compound, symmetry, system, theory, result
Hf₂Ti₃Ir, "P6₃/mmc, #194", 193Ir nuclear gamma resonance (NGR) spectrum, r²SCAN, Mössbauer quadrupole splitting of iridium 4.20 mm/s; EFG V_zz (Ir) 27.3 ×10²¹ V/m²; Ir-site field-gradient asymmetry parameter 0.00
Co₃Ir, "Pmm2, #25", 193Ir nuclear gamma resonance (NGR) spectrum, r²SCAN, Mössbauer quadrupole splitting of iridium 0.76 mm/s; EFG V_zz (Ir) 4.47 ×10²¹ V/m²; Ir-site field-gradient asymmetry parameter 0.78
La₂ScNiIr₂Sn₃, "Amm2, #38", 193Ir nuclear gamma resonance (NGR) spectrum, r²SCAN, Mössbauer quadrupole splitting of iridium 5.69 mm/s; EFG V_zz (Ir) 32.5 ×10²¹ V/m²; Ir-site field-gradient asymmetry parameter 0.93
La₃Ir₂In₃, "C2/m, #12", 193Ir nuclear gamma resonance (NGR) spectrum, r²SCAN, Mössbauer quadrupole splitting of iridium 7.69 mm/s; EFG V_zz (Ir) 48.7 ×10²¹ V/m²; Ir-site field-gradient asymmetry parameter 0.38
GdIrCu, Imma, 193Ir Mössbauer spectrum, r²SCAN, Mössbauer quadrupole splitting of iridium -5.07 mm/s; EFG V_zz (Ir) -31.4 ×10²¹ V/m²; Ir-site field-gradient asymmetry parameter 0.55
TiTa₂Au, "P4mm, #99", 197Au nuclear gamma resonance (NGR) spectrum, r²SCAN, Mössbauer quadrupole splitting of gold -2.33 mm/s; EFG V_zz (Au) -22.0 ×10²¹ V/m²; Au-site field-gradient asymmetry parameter 0.00
SrAu₂P, "I4̄m2, #119", 197Au nuclear gamma resonance (NGR) spectrum, r²SCAN, Mössbauer quadrupole splitting of gold 5.12 mm/s; EFG V_zz (Au) 45.9 ×10²¹ V/m²; Au-site field-gradient asymmetry parameter 0.56
Li₂Nb₂OsIrGa₂, "P4̄m2, #115", 193Ir nuclear gamma resonance (NGR) spectrum, r²SCAN, Mössbauer quadrupole splitting of iridium -0.56 mm/s; EFG V_zz (Ir) -3.61 ×10²¹ V/m²; Ir-site field-gradient asymmetry parameter 0.00
PdAu, "Pmma, #51", 197Au nuclear gamma resonance (NGR) spectrum, r²SCAN, Mössbauer quadrupole splitting of gold 0.14 mm/s; EFG V_zz (Au) 1.20 ×10²¹ V/m²; Au-site field-gradient asymmetry parameter 0.86
AuIn₃O₆, "P1̄, #2", 197Au nuclear gamma resonance (NGR) spectrum, r²SCAN, Mössbauer quadrupole splitting of gold 1.10 mm/s; EFG V_zz (Au) 9.46 ×10²¹ V/m²; Au-site field-gradient asymmetry parameter 0.76
AuZn₆Ga, "P1̄, #2", 197Au nuclear gamma resonance (NGR) spectrum, r²SCAN, Mössbauer quadrupole splitting of gold 2.77 mm/s; EFG V_zz (Au) 26.1 ×10²¹ V/m²; Au-site field-gradient asymmetry parameter 0.09
pyrochlore Eu₂Ir₂O₇, -, 193Ir nuclear gamma resonance (NGR) spectrum, r²SCAN, Mössbauer quadrupole splitting of iridium -2.51 mm/s; EFG V_zz (Ir) -16.3 ×10²¹ V/m²; Ir-site field-gradient asymmetry parameter 0.00